Computed values

r²SCAN+rVV10 gives wurtzite ZnO with Mg on 50% of the cation sites ((0001) film at 0% biaxial strain, one quasi-random Zn24Mg24O48 cell) (remark: not checked against measurements) a piezoelectrically stiffened longitudinal sound velocity along the c axis of 7.08 km s⁻¹. r²SCAN+rVV10 gives wurtzite-structure GaN with 4.17% of its cation sites occupied by Er (zero stress, one Ga46Er2N48 special quasirandom structure (SQS)) (remark: not checked against measurements) a piezoelectrically stiffened longitudinal sound velocity along the c axis of 7.74 km s⁻¹. r²SCAN+rVV10 gives wz-GaN:Zn,Zr with 4.17% Zn and 4.17% Zr as percentages of all cation sites (zero stress, one Ga44Zn2Zr2N48 special quasirandom structure (SQS)) (remark: not checked against measurements) a piezoelectrically stiffened longitudinal sound velocity along the c axis of 7.88 km s⁻¹. r²SCAN+rVV10 predicts that wz-GaN:Zn,Ti with 8.33% Zn and 8.33% Ti as percentages of all cation sites ((0001) film, εxx = εyy = +2%, single SQS cell (Ga40Zn4Ti4N48)) (remark: not checked against measurements) has a piezoelectrically stiffened longitudinal sound velocity along the c axis of 7.56 km s⁻¹. r²SCAN predicts that wurtzite AlN with Mg on 16.7% of the cation sites and Ti on 16.7% of the cation sites ((0001) film at +3% biaxial strain, one quasi-random Al32Mg8Ti8N48 cell) (remark: not checked against measurements) has a piezoelectrically stiffened longitudinal sound velocity along the c axis of 8.52 km s⁻¹. GGA-PBEsol predicts that wurtzite ZnO with Li on 25% of the cation sites and B on 25% of the cation sites (stress-free, one quasi-random Zn24Li12B12O48 cell) (remark: not checked against measurements) has a piezoelectrically stiffened longitudinal sound velocity along the c axis of 5.29 km s⁻¹. GGA-PBEsol gives wz-Al0.75Sc0.25N:Ca,Hf with 2.08% Ca and 2.08% Hf as percentages of all cation sites (zero stress, one Al34Sc12HfCaN48 special quasirandom structure (SQS)) a piezoelectrically stiffened longitudinal sound velocity along the c axis of 8.64 km s⁻¹. GGA-PBEsol gives wz-ZnO ((0001) thin film under -3% biaxial strain) (remark: not checked against measurements) a piezoelectrically stiffened longitudinal sound velocity along the c axis of 6.98 km s⁻¹. r²SCAN+rVV10 predicts that wurtzite GaN with In on 33.3% of the cation sites ((0001) film at 0% biaxial strain, one quasi-random Ga32In16N48 cell) (remark: not checked against measurements) has a piezoelectrically stiffened longitudinal sound velocity along the c axis of 7.19 km s⁻¹. r²SCAN predicts that wurtzite Al0.67Sc0.33N with B on 8.33% of the cation sites ((0001) film at -2% biaxial strain, one quasi-random Al28Sc16B4N48 cell) (remark: not checked against measurements) has a piezoelectrically stiffened longitudinal sound velocity along the c axis of 8.64 km s⁻¹. HSE06 gives wurtzite-structure ZnO with 16.7% of its cation sites occupied by Sr (zero stress, one Zn40Sr8O48 special quasirandom structure (SQS)) (remark: not checked against measurements) a piezoelectrically stiffened longitudinal sound velocity along the c axis of 5.80 km s⁻¹. r²SCAN+rVV10 gives wz-GaN:Mg,Ti with 8.33% Mg and 8.33% Ti as percentages of all cation sites ((0001) film, εxx = εyy = -2%, single SQS cell (Ga40Mg4Ti4N48)) (remark: not checked against measurements) a piezoelectrically stiffened longitudinal sound velocity along the c axis of 8.20 km s⁻¹. GGA-PBEsol gives wurtzite GaN with Gd on 25% of the cation sites (stress-free, one quasi-random Ga36Gd12N48 cell) (remark: not checked against measurements) a piezoelectrically stiffened longitudinal sound velocity along the c axis of 6.13 km s⁻¹. HSE06 gives wurtzite-structure AlN with 8.33% of its cation sites occupied by Dy (zero stress, one Al44Dy4N48 special quasirandom structure (SQS)) a piezoelectrically stiffened longitudinal sound velocity along the c axis of 9.51 km s⁻¹. HSE06 gives the wurtzite polymorph of Al0.67Sc0.33N with As substituting for 4.17 of every 100 anions (zero stress, one Al32Sc16N46As2 special quasirandom structure (SQS)) a piezoelectrically stiffened longitudinal sound velocity along the c axis of 8.93 km s⁻¹. LDA gives wz-AlN:Ca,Ti with 16.7% Ca and 16.7% Ti as percentages of all cation sites ((0001) film, εxx = εyy = -1%, single SQS cell (Al32Ca8Ti8N48)) (remark: not checked against measurements) a piezoelectrically stiffened longitudinal sound velocity along the c axis of 8.89 km s⁻¹. GGA-PBEsol gives wurtzite Al0.75Sc0.25N with Ga on 16.7% of the cation sites ((0001) film at +1% biaxial strain, one quasi-random Al28Sc12Ga8N48 cell) (remark: not checked against measurements) a piezoelectrically stiffened longitudinal sound velocity along the c axis of 8.34 km s⁻¹. LDA gives wurtzite GaN with Mg on 16.7% of the cation sites and Si on 16.7% of the cation sites (stress-free, one quasi-random Ga32Mg8Si8N48 cell) (remark: not checked against measurements) a piezoelectrically stiffened longitudinal sound velocity along the c axis of 8.40 km s⁻¹. HSE06 predicts that wz-GaN:Ca,Ta with 16.7% Ca and 8.33% Ta as percentages of all cation sites (zero stress, one Ga36Ca8Ta4N48 special quasirandom structure (SQS)) (remark: not checked against measurements) has a piezoelectrically stiffened longitudinal sound velocity along the c axis of 6.69 km s⁻¹. LDA gives wurtzite GaN with Sc on 16.7% of the cation sites (stress-free, one quasi-random Ga40Sc8N48 cell) (remark: not checked against measurements) a piezoelectrically stiffened longitudinal sound velocity along the c axis of 7.54 km s⁻¹. r²SCAN+rVV10 predicts that wurtzite-structure AlN with 33.3% of its cation sites occupied by La ((0001) film, εxx = εyy = -3%, single SQS cell (Al32La16N48)) (remark: not checked against measurements) has a piezoelectrically stiffened longitudinal sound velocity along the c axis of 6.70 km s⁻¹. GGA-PBEsol gives wz-AlN:Mg,Hf with 16.7% Mg and 16.7% Hf as percentages of all cation sites ((0001) film, εxx = εyy = -2%, single SQS cell (Al32Mg8Hf8N48)) (remark: not checked against measurements) a piezoelectrically stiffened longitudinal sound velocity along the c axis of 7.77 km s⁻¹. r²SCAN+rVV10 gives wurtzite Al0.75Sc0.25N with Ga on 8.33% of the cation sites ((0001) film at 0% biaxial strain, one quasi-random Al32Sc12Ga4N48 cell) (remark: not checked against measurements) a piezoelectrically stiffened longitudinal sound velocity along the c axis of 9.09 km s⁻¹. GGA-PBEsol gives wurtzite GaN doped with Si (6.25% of cation sites), charge-compensated by cation vacancies (2.08% of cation sites) (zero stress, one Ga44Si3N48 special quasirandom structure (SQS)) (remark: not checked against measurements) a piezoelectrically stiffened longitudinal sound velocity along the c axis of 8.01 km s⁻¹.